Formula	Space group	System	Theory	Remark	Result
ordered Ga₀.₇₅Al₀.₂₅P₀.₂₅As₀.₇₅	Pm	neutral Ga on the P site (GaP), 32-atom host supercell, chemical potentials taken from the elemental phases	SCAN	doubtful: it includes the strain energy of another functional's geometry	ΔE_f 2.8 eV
ZrPtSi	Pnma	neutral Pt-on-Zr antisite, 24-atom cell, from the pure elements	PET-OMat-S+D3(BJ) (machine-learned potential)	-	ΔE_f 2.5 eV
TiPdSi₂	P2₁/m	(010)-oriented surface, film thickness 5.3 Å	DFT-PBEsol	-	vacuum work function 4.5 eV
Zn5SSe2Te2	Cm	neutral Se-on-Te antisite (site 1 of 2), 30-atom cell	r2SCAN+D3(BJ)-ATM	-	calculated largest spacing between adjacent energy levels near the Fermi level 0.991 eV; calculated HOMO-LUMO gap 0.991 eV
InGaAl4N6	P3m1	-	DFT-PBE	-	calculated largest spacing between adjacent energy levels near the Fermi level 1.269 eV; calculated HOMO-LUMO gap 1.269 eV
Cs₃ScV₂O₈	P3̄m1	-	DFT-PBE	doubtful	hole eff. mass (directional harmonic avg.) 3.229 mₑ
MnP-type NiSi	Pnma	(001)-oriented surface, film thickness 8.4 Å	AM05	doubtful: it includes the strain energy of another functional's geometry	surface energy γ 2.2 J m⁻²
ScZnGaO₄	R3m	neutral missing Ga atom (VGa), 28-atom host supercell, chemical potentials taken from the elemental phases	DFT (LDA)	-	ΔE_f 9.0 eV
WMo₂CrN₄	P3̄m1	-	PET-OMat-S (machine-learned potential)	-	V/N 10 A^3/atom
MnCoF₄	Cmmm	-	DFT-PBEsol	not the ground state	Hill shear modulus 29.79 GPa; Young's modulus (Voigt–Reuss–Hill average) 81.43 GPa; maximum local spin moment 4.161 μB
HfZrN2	P4/mmm	(110) surface, 4.6 Å film	DFT-PBE	-	⟨d_NN⟩ 2.219 angstrom; slab thickness d between the centres of the outermost atoms 2.380 angstrom; smallest interatomic separation 2.182 angstrom
alpha-LiIO₃	-	neutral missing Li atom (VLi), 30-atom host supercell, chemical potentials taken from the elemental phases	SevenNet-l3i5 (machine-learned potential)	-	ΔE_f 4.3 eV
GeSb2Se2Te2	-	sheet	DFT (LDA)	doubtful	E_vac − E_VBM 6.1 eV
Sn2PtSSe5	Cm	As substituting for Se (site 2 of 3), 20% As	r2SCAN+rVV10	-	calculated largest spacing between adjacent energy levels near the Fermi level 0.210 eV; calculated HOMO-LUMO gap 0.000 eV
AlGaMgO₄	R3m	Si incorporated on the Al sublattice (SiAl), on 1 of 4 sublattice sites	DFT-PBE	-	a-axis lattice constant 3.083 angstrom; length of lattice vector c 28.35 angstrom; average distance from the impurity site to the 6 nearest atoms 1.907 angstrom; volumetric strain based on volume per atom 4.534 %
Ge₂SiC	P3m1	Ga incorporated on the Ge sublattice (GaGe) (next to 1 C), on 1 of 18 sublattice sites	DFT (LDA)	-	energy of substitution -0.1 eV